First-principles data

crystal, space group, case, functional, remark, calculated bandgap energy [eV], measured
Ca2MgN2, C2/m, +1% biaxial strain in the (001) plane, DFT-LDA, doubtful: the gap is so narrow that the bands may be crossed or inverted, 0.12, -
B2 CoAl, Pm-3m, +1.2% shear strain between [110] and [001], vdW-DF-cx, -, 0.00, "unstrained CoAl (Pm-3m): band gap 0 eV (metallic, no gap)"
In6PAs2Sb3, P3m1, -, LDA+SOC, -, 0.00, -
WV2N, C2/m, -, DFT-LDA, -, 0.00, -
V2IrRh5, I4/mmm, -, HSE, -, 0.00, -
L12 FePt3, Pm-3m, +3% uniaxial strain along [110], HSE, not the ground state, 0.00, -
Tl2SeSO5, P1, -, DD-r2SCANH, -, 5.54, -
full-Heusler TaFe2Al, -, +2.4% biaxial strain in the (110) plane, r²SCAN, -, 0.51, -
CsKRb2Li4Te4, I4mm, "+1.5% biaxial strain in the (001) plane, other dimensions held", DD-PBE0, -, 3.62, -
tetragonal MoB, -, +1.6% biaxial strain in the (100) plane, HSE, -, 0.00, "unstrained MoB (α, I41/amd): band gap 0 eV (metallic, no gap)"
SrCO3, R3m, -, r²SCAN, -, 5.12, -
HfMoSe2Te2, P-3m1, -, HSE, -, 0.00, -